Computed values

Compound	Space group	System	Theory	Remark	Result
vanadium dioxide (VO<sub>2</sub>)	Fm-3m, No. 225	at a pressure of 6 GPa	r2SCAN	-	average DOS within approximately ±0.2 eV of the Fermi level 0.588 states/eV per atom; mean carrier speed at the Fermi energy 1.533 10⁵ m/s; spin polarization near the Fermi level 100 %; maximum local spin moment 1.169 μ_B
Li3Fe3NiO8	R-3m	-	PBEsol	doubtful	ΔH<sub>f</sub> -1.5 eV per atom